Task: estimate the r2SCAN+rVV10 result for ZnSbCl7 [C2].
Answer: density ρ 3.18 g cm⁻³, energy relative to competing phases 19 meV per atom and atomization energy per atom 2.58 eV per atom

Q: What does r2SCAN+rVV10 give for GaBa2Se3 [P21]?
A: The density ρ is 5.26 g cm⁻³, the energy relative to competing phases is 15 meV per atom and the atomization energy per atom is 4.42 eV per atom.

Task: estimate the r2SCAN+rVV10 result for VRuYO6 [Pc].
Answer: density ρ 5.14 g cm⁻³, energy relative to competing phases 62 meV per atom, atomization energy per atom 6.25 eV per atom and DOS at the Fermi level 0.11 per eV per atom

Task: estimate the r²SCAN result for HoPtAu [P-62m].
Answer: density ρ 15.36 g cm⁻³, energy relative to competing phases 41 meV per atom and DOS at the Fermi level 0.41 per eV per atom

Experiment gives Mn5(HAsO4)2(AsO4)2·4H2O (C2/c) a density of 3.72 g/cm³ (villyaellenite, calculated from X-ray cell).
Task: estimate the r2SCAN+U result for Mn5(HAsO4)2(AsO4)2·4H2O [C2/c].
Answer: density ρ 3.66 g cm⁻³ and energy relative to competing phases -6 meV per atom

Task: estimate the r2SCAN+rVV10 result for VSb3S6 [Pmn21].
Answer: density ρ 4.40 g cm⁻³, energy relative to competing phases 41 meV per atom and atomization energy per atom 3.69 eV per atom

Q: What does r²SCAN give for Al3Pt2Si [P4/nmm]?
A: The density ρ is 8.24 g cm⁻³, the energy relative to competing phases is 45 meV per atom, the atomization energy per atom is 5.32 eV per atom and the DOS at the Fermi level is 0.37 per eV per atom.

Q: What does r²SCAN give for MoHfZnO6 [Pnc2]?
A: The density ρ is 7.07 g cm⁻³, the energy relative to competing phases is 86 meV per atom and the atomization energy per atom is 5.89 eV per atom.

Q: What does r²SCAN give for NbSnSrRbO6 [F-43m]?
A: The density ρ is 5.99 g cm⁻³, the energy relative to competing phases is 36 meV per atom and the atomization energy per atom is 5.49 eV per atom.

Q: What does r²SCAN give for Cs3SI [P4/nmm]?
A: The density ρ is 3.92 g cm⁻³, the energy relative to competing phases is 56 meV per atom and the atomization energy per atom is 2.65 eV per atom.

Task: estimate the r²SCAN result for MnHf4Sb2 [I4/mcm].
Answer: density ρ 10.84 g cm⁻³, energy relative to competing phases 13 meV per atom, atomization energy per atom 5.29 eV per atom and DOS at the Fermi level 0.54 per eV per atom

Q: What does r²SCAN give for Fe2V3C2 [I4/mmm]?
A: The density ρ is 6.54 g cm⁻³, the energy relative to competing phases is 133 meV per atom, the atomization energy per atom is 5.83 eV per atom and the DOS at the Fermi level is 0.41 per eV per atom.

Q: What does r²SCAN give for CuCo2Ge3 [Pmc21]?
A: The density ρ is 8.17 g cm⁻³, the energy relative to competing phases is 61 meV per atom, the atomization energy per atom is 4.17 eV per atom and the DOS at the Fermi level is 0.29 per eV per atom.

Task: estimate the r2SCAN+rVV10 result for WNbS5 [Pm].
Answer: density ρ 5.19 g cm⁻³, energy relative to competing phases 29 meV per atom, atomization energy per atom 5.28 eV per atom and DOS at the Fermi level 0.06 per eV per atom

Task: estimate the r2SCAN+rVV10 result for MgNiGe3As4 [P-1].
Answer: density ρ 5.29 g cm⁻³, energy relative to competing phases 73 meV per atom, atomization energy per atom 3.65 eV per atom and DOS at the Fermi level 0.15 per eV per atom

Q: What does r²SCAN give for Np3Si [I4/mmm]?
A: The density ρ is 14.48 g cm⁻³, the energy relative to competing phases is 68 meV per atom, the atomization energy per atom is 4.69 eV per atom and the DOS at the Fermi level is 1.41 per eV per atom.

Q: What does r²SCAN give for GaCuBaP2 [Cccm]?
A: The density ρ is 5.34 g cm⁻³, the energy relative to competing phases is 12 meV per atom and the atomization energy per atom is 3.85 eV per atom.

Q: What does r2SCAN+rVV10 give for WP2Se7 [P-1]?
A: The density ρ is 5.04 g cm⁻³, the energy relative to competing phases is 38 meV per atom and the atomization energy per atom is 3.62 eV per atom.

Task: estimate the r2SCAN+rVV10 result for CuNiCoSnS4 [P-421m].
Answer: density ρ 4.74 g cm⁻³, energy relative to competing phases 84 meV per atom, atomization energy per atom 4.15 eV per atom and DOS at the Fermi level 0.19 per eV per atom

Task: estimate the r²SCAN result for ZnRhTa2 [P4mm].
Answer: density ρ 13.88 g cm⁻³, energy relative to competing phases 65 meV per atom, atomization energy per atom 6.03 eV per atom and DOS at the Fermi level 0.50 per eV per atom

Q: What does r2SCAN+rVV10 give for NbSbSe4 [P-1]?
A: The density ρ is 5.71 g cm⁻³, the energy relative to competing phases is 43 meV per atom and the atomization energy per atom is 3.99 eV per atom.

Q: What does r²SCAN give for Os7W [P-6m2]?
A: The density ρ is 22.10 g cm⁻³, the energy relative to competing phases is -3 meV per atom, the atomization energy per atom is 8.14 eV per atom and the DOS at the Fermi level is 0.63 per eV per atom.

Task: estimate the r²SCAN result for SrInRuO5 [P21/c].
Answer: density ρ 6.21 g cm⁻³, energy relative to competing phases 74 meV per atom and atomization energy per atom 4.95 eV per atom

Task: estimate the r²SCAN result for MoNbZrN5 [P21/c].
Answer: density ρ 5.48 g cm⁻³, energy relative to competing phases 57 meV per atom and atomization energy per atom 6.20 eV per atom

Q: What does r²SCAN give for CdNaP [P63/mmc]?
A: The density ρ is 4.08 g cm⁻³, the energy relative to competing phases is 57 meV per atom and the atomization energy per atom is 2.24 eV per atom.

Measurements on Ag2Se (P212121) find a density of 8 g/cm³ and a cohesive energy of 2.91 eV per atom (heats of formation).
Task: estimate the r²SCAN result for Ag2Se [I4/m].
Answer: density ρ 5.84 g cm⁻³, energy relative to competing phases 38 meV per atom and atomization energy per atom 2.85 eV per atom

In the lab, BPO4 (tetragonal, I-4) shows a density of 2.804 g/cm³ (X-ray density, grown by chemical transport).
Q: What does r²SCAN give for BPO4 [C2221]?
A: The density ρ is 2.86 g cm⁻³, the energy relative to competing phases is 16 meV per atom and the atomization energy per atom is 5.95 eV per atom.

Q: What does r²SCAN give for WCoNi2 [Pmmn]?
A: The density ρ is 12.90 g cm⁻³, the energy relative to competing phases is 39 meV per atom, the atomization energy per atom is 5.51 eV per atom and the DOS at the Fermi level is 0.83 per eV per atom.

Q: What does r²SCAN give for GaGe3N5 [P21]?
A: The density ρ is 5.37 g cm⁻³, the energy relative to competing phases is 69 meV per atom and the atomization energy per atom is 4.47 eV per atom.

Task: estimate the r²SCAN result for Al3Mn3Li2B16 [P6/mmm].
Answer: density ρ 3.61 g cm⁻³, energy relative to competing phases 60 meV per atom, atomization energy per atom 5.32 eV per atom and DOS at the Fermi level 0.19 per eV per atom

Q: What does r²SCAN give for Li6O4 [C2/m]?
A: The density ρ is 2.11 g cm⁻³, the energy relative to competing phases is 21 meV per atom and the atomization energy per atom is 3.86 eV per atom.

Q: What does r²SCAN give for Tb3Cr3Ge2Te2 [P4mm]?
A: The density ρ is 7.45 g cm⁻³ and the DOS at the Fermi level is 0.419 per eV per atom.